[r2SCAN meta-GGA] L12 TiPt₃ (Pm3̄m, #221): Ti RMS displacement per axis at 0 K = 0.043 angstrom, Pt RMS displacement per axis at 0 K = 0.029 angstrom
[r2SCAN meta-GGA] ZnBe₂Te₃ (Cc, #9): Zn RMS displacement per axis at 0 K = 0.047 angstrom, Be RMS displacement per axis at 0 K = 0.071 angstrom, Te RMS displacement per axis at 0 K = 0.037 angstrom
[r²SCAN+U] NiTiTeO6 (P-31c): Ni RMS displacement per axis at 0 K = 0.042 angstrom, Ti RMS displacement per axis at 0 K = 0.041 angstrom, Te RMS displacement per axis at 0 K = 0.029 angstrom, O RMS displacement per axis at 0 K = 0.052 angstrom
[r2SCAN meta-GGA] Nd₃MnAlS₇ (P6₃, #173): Nd RMS displacement per axis at 0 K = 0.037 angstrom, Mn RMS displacement per axis at 0 K = 0.049 angstrom, Al RMS displacement per axis at 0 K = 0.051 angstrom, S RMS displacement per axis at 0 K = 0.052 angstrom
[r2SCAN meta-GGA] TiRhSi (Pnma, #62): Ti RMS displacement per axis at 0 K = 0.044 angstrom, Rh RMS displacement per axis at 0 K = 0.033 angstrom, Si RMS displacement per axis at 0 K = 0.046 angstrom
[r2SCAN meta-GGA] walstromite (BaCa₂Si₃O₉): Ba RMS displacement per axis at 0 K = 0.038 angstrom, Ca RMS displacement per axis at 0 K = 0.049 angstrom, Si RMS displacement per axis at 0 K = 0.042 angstrom, O RMS displacement per axis at 0 K = 0.058 angstrom
[r²SCAN+rVV10] NaAgPbBr4 (Imma): Na RMS displacement per axis at 0 K = 0.078 angstrom, Ag RMS displacement per axis at 0 K = 0.060 angstrom, Pb RMS displacement per axis at 0 K = 0.047 angstrom, Br RMS displacement per axis at 0 K = 0.058 angstrom
[r²SCAN+U] Ba2Fe2Ti4O13 (C2/m): Ba RMS displacement per axis at 0 K = 0.038 angstrom, Fe RMS displacement per axis at 0 K = 0.039 angstrom, Ti RMS displacement per axis at 0 K = 0.039 angstrom, O RMS displacement per axis at 0 K = 0.057 angstrom
[r2SCAN meta-GGA] Al₄SnO₇ (Pmn2₁, #31): Al RMS displacement per axis at 0 K = 0.045 angstrom, Sn RMS displacement per axis at 0 K = 0.038 angstrom, O RMS displacement per axis at 0 K = 0.058 angstrom
[r2SCAN meta-GGA] HfB12 (Fm-3m): Hf RMS displacement per axis at 0 K = 0.034 angstrom, B RMS displacement per axis at 0 K = 0.053 angstrom
[r2SCAN meta-GGA] ScNiGe (Pnma): Sc RMS displacement per axis at 0 K = 0.045 angstrom, Ni RMS displacement per axis at 0 K = 0.044 angstrom, Ge RMS displacement per axis at 0 K = 0.039 angstrom
[r2SCAN meta-GGA] Zr₂Si (I4/mcm, #140): Zr RMS displacement per axis at 0 K = 0.034 angstrom, Si RMS displacement per axis at 0 K = 0.047 angstrom
[r2SCAN meta-GGA] NdNi₂Ge₂ (I4/mmm, #139): Nd RMS displacement per axis at 0 K = 0.034 angstrom, Ni RMS displacement per axis at 0 K = 0.047 angstrom, Ge RMS displacement per axis at 0 K = 0.041 angstrom
[r²SCAN+U] Ba₄Mn₃O₁₀ (Cmce, #64): Ba RMS displacement per axis at 0 K = 0.036 angstrom, Mn RMS displacement per axis at 0 K = 0.035 angstrom, O RMS displacement per axis at 0 K = 0.058 angstrom
[r2SCAN meta-GGA] AgZn2AlS4 (I-42m): Ag RMS displacement per axis at 0 K = 0.051 angstrom, Zn RMS displacement per axis at 0 K = 0.049 angstrom, Al RMS displacement per axis at 0 K = 0.051 angstrom, S RMS displacement per axis at 0 K = 0.051 angstrom
[r²SCAN+U] MgAl₂VO₆ (P1, #1): Mg RMS displacement per axis at 0 K = 0.048 angstrom, Al RMS displacement per axis at 0 K = 0.043 angstrom, V RMS displacement per axis at 0 K = 0.036 angstrom, O RMS displacement per axis at 0 K = 0.050 angstrom
[r²SCAN+U] BiMnInO₆ (P3̄1c, #163): Bi RMS displacement per axis at 0 K = 0.027 angstrom, Mn RMS displacement per axis at 0 K = 0.035 angstrom, In RMS displacement per axis at 0 K = 0.033 angstrom, O RMS displacement per axis at 0 K = 0.054 angstrom
[r2SCAN meta-GGA] Na₄OsH₆ (R3̄c, #167): Na RMS displacement per axis at 0 K = 0.074 angstrom, Os RMS displacement per axis at 0 K = 0.034 angstrom, H RMS displacement per axis at 0 K = 0.145 angstrom
[r²SCAN+U] LaCrO₄ (I4₁/amd, #141): La RMS displacement per axis at 0 K = 0.034 angstrom, Cr RMS displacement per axis at 0 K = 0.039 angstrom, O RMS displacement per axis at 0 K = 0.065 angstrom
[r2SCAN meta-GGA] SmSnF₇ (P2₁/c, #14): Sm RMS displacement per axis at 0 K = 0.032 angstrom, Sn RMS displacement per axis at 0 K = 0.032 angstrom, F RMS displacement per axis at 0 K = 0.067 angstrom
[r²SCAN+rVV10] GaCl2 (Pnna): Ga RMS displacement per axis at 0 K = 0.062 angstrom, Cl RMS displacement per axis at 0 K = 0.070 angstrom
[r²SCAN+U] Fr₂LiCeBr₆ (Fm3̄m, #225): Fr RMS displacement per axis at 0 K = 0.050 angstrom, Li RMS displacement per axis at 0 K = 0.118 angstrom, Ce RMS displacement per axis at 0 K = 0.040 angstrom, Br RMS displacement per axis at 0 K = 0.060 angstrom
[r2SCAN meta-GGA] Fe₃AlSi₂ (P4/mmm, #123): Fe RMS displacement per axis at 0 K = 0.036 angstrom, Al RMS displacement per axis at 0 K = 0.044 angstrom, Si RMS displacement per axis at 0 K = 0.044 angstrom
[r2SCAN meta-GGA] Zr₄N (Cmce, #64): Zr RMS displacement per axis at 0 K = 0.036 angstrom, N RMS displacement per axis at 0 K = 0.053 angstrom
[r²SCAN+rVV10] ReO₂F₃ (P2₁/c, #14): Re RMS displacement per axis at 0 K = 0.034 angstrom, O RMS displacement per axis at 0 K = 0.066 angstrom, F RMS displacement per axis at 0 K = 0.065 angstrom
[r²SCAN+rVV10] SrAg₂Se₂ (P3̄m1, #164): Ag RMS displacement per axis at 0 K = 0.052 angstrom, Sr RMS displacement per axis at 0 K = 0.044 angstrom, Se RMS displacement per axis at 0 K = 0.044 angstrom
[r²SCAN+rVV10] (H3O)2ZrF6 (C2/c): Zr RMS displacement per axis at 0 K = 0.036 angstrom, O RMS displacement per axis at 0 K = 0.071 angstrom, H RMS displacement per axis at 0 K = 0.131 angstrom, F RMS displacement per axis at 0 K = 0.067 angstrom
[r²SCAN+U] Sr₃CaCoO₆ (R3̄c, #167): Sr RMS displacement per axis at 0 K = 0.038 angstrom, Ca RMS displacement per axis at 0 K = 0.043 angstrom, Co RMS displacement per axis at 0 K = 0.034 angstrom, O RMS displacement per axis at 0 K = 0.056 angstrom
[r2SCAN meta-GGA] Na3La9O3(BO3)8 (P-62m): Na RMS displacement per axis at 0 K = 0.070 angstrom, La RMS displacement per axis at 0 K = 0.032 angstrom, B RMS displacement per axis at 0 K = 0.053 angstrom, O RMS displacement per axis at 0 K = 0.060 angstrom